First-principles data

γ-trilithium phosphate (ε<sub>biax</sub> = -1% in the (001) plane) was studied in MACE-MPA-0 (machine-learned potential), where its elastic strain energy equals 0.972 meV atom⁻¹ and its mean in-plane stress σ<sub>∥</sub> (positive = tensile) equals -1.531 GPa.

Within DFT (PBEsol), GeSi3 (P3m1) (-0.8% uniaxial strain along [0001]) is found to have an elastic strain energy of 0.819 meV atom⁻¹ and a uniaxial stress (tension positive) of -1.542 GPa.

Within PET-OMat-S (machine-learned potential), FeCoSi4 (R-3m) (-2.4% uniaxial strain along [1-100]) is found to have an elastic strain energy of 3.985 meV atom⁻¹ and a uniaxial stress (tension positive) of -4.115 GPa.

Within rigid-ion Morse (force field), MgZnO2 (Pm) (+2% biaxial strain in the (010) plane) is found to have an elastic strain energy of 4.362 meV atom⁻¹ and a mean in-plane stress σ<sub>∥</sub> (positive = tensile) of 3.094 GPa.

monoclinic InGa<sub>3</sub>AlN<sub>5</sub> (#8) (+3% [100] uniaxial strain) was studied in SevenNet-l3i5+D3(BJ) (machine-learned potential), where its elastic strain energy equals 9.271 meV atom⁻¹ and its uniaxial stress (tension positive) equals 8.245 GPa.

Within SevenNet-0 (machine-learned potential), orthorhombic WTi<sub>2</sub>VO<sub>8</sub> (#47) (-1.5% strain along [100], no Poisson relaxation) (remark: doubtful: it relaxed to a cell whose proportions differ from the given one's by over 8%) is found to have an elastic strain energy of 2.579 meV atom⁻¹ and a uniaxial stress (tension positive) of -4.970 GPa.

M'-yttrium tantalate (#13) (ε<sub>biax</sub> = +0.8% in the (001) plane) was studied in DFT (PBE), where its elastic strain energy equals 0.935 meV atom⁻¹ and its mean in-plane stress σ<sub>∥</sub> (positive = tensile) equals 1.739 GPa.

orthorhombic Nb<sub>3</sub>CN<sub>2</sub> (#59) (ε<sub>biax</sub> = -2% in the (001) plane) was studied in PET-OMAD-S (machine-learned potential), where its elastic strain energy equals 14.01 meV atom⁻¹ and its mean in-plane stress σ<sub>∥</sub> (positive = tensile) equals -10.58 GPa.

trigonal ordered Ge<sub>0.125</sub>Si<sub>0.875</sub>C (#156) (-2.25% [0001] uniaxial strain) was studied in PET-OMat-S (machine-learned potential), where its elastic strain energy equals 8.950 meV atom⁻¹ and its uniaxial stress (tension positive) equals -11.98 GPa.

BaSrZrTiO6 (Pmmm) (-1.6% uniaxial strain along [010]) was studied in rigid-ion Morse (force field), where its elastic strain energy equals 2.843 meV atom⁻¹ and its uniaxial stress (tension positive) equals -4.253 GPa.

Within MACE-MPA-0 (machine-learned potential), orthorhombic PtNiCu<sub>2</sub>Al<sub>4</sub> (#47) (ε<sub>biax</sub> = +2% in the (001) plane) (remark: doubtful: it relaxed to a cell whose proportions differ from the given one's by over 8%) is found to have an elastic strain energy of 4.495 meV atom⁻¹ and a mean in-plane stress σ<sub>∥</sub> (positive = tensile) of 2.797 GPa.

cubic NiSi<sub>2</sub> (nickel disilicide) (#225) (-4.5% strain along [001], no Poisson relaxation) was studied in PET-OMAD-S (machine-learned potential), where its elastic strain energy equals 19.69 meV atom⁻¹ and its uniaxial stress (tension positive) equals -11.12 GPa.

hexagonal MgMn<sub>6</sub>Sn<sub>6</sub> (#191) (ε<sub>biax</sub> = -1% in the (0001) plane) was studied in MACE-MPA-0 (machine-learned potential), where its elastic strain energy equals 1.884 meV atom⁻¹ and its mean in-plane stress σ<sub>∥</sub> (positive = tensile) equals -1.705 GPa.

Ga3Sc2AlPN5 (P3) (+4.5% biaxial strain in the (11-20) plane, other dimensions held) was studied in MACE-MPA-0+D3(BJ) (machine-learned potential), where its elastic strain energy equals 39.35 meV atom⁻¹ and its mean in-plane stress σ<sub>∥</sub> (positive = tensile) equals 9.790 GPa.

Within WC, trigonal Na<sub>6</sub>S<sub>5</sub>O (#143) (+2% strain along [1-100], no Poisson relaxation) is found to have an elastic strain energy of 1.270 meV atom⁻¹ and a uniaxial stress (tension positive) of 0.953 GPa.

orthorhombic AgCuS (silver copper sulfide) (#63) (ε<sub>biax</sub> = +3% in the (001) plane) was studied in DFT (PBEsol) (remark: doubtful: it relaxed to a cell whose proportions differ from the given one's by over 8%), where its elastic strain energy equals 13.14 meV atom⁻¹ and its mean in-plane stress σ<sub>∥</sub> (positive = tensile) equals 3.955 GPa.